{"formula": "ordered Zn0.375Hg0.625Se0.5Te0.5", "sg": "#1", "xc": "GGA-PBEsol", "ΔH_mix relative to Hg2SeTe (I-42m) and Zn2SeTe (I-42m) [meV per atom]": 11.86}
{"formula": "ZnHgSeTe", "sg": "C2", "xc": "GGA-PBEsol", "ΔH_mix relative to Hg2SeTe (I-42m) and Zn2SeTe (I-42m) [meV per atom]": 8.411}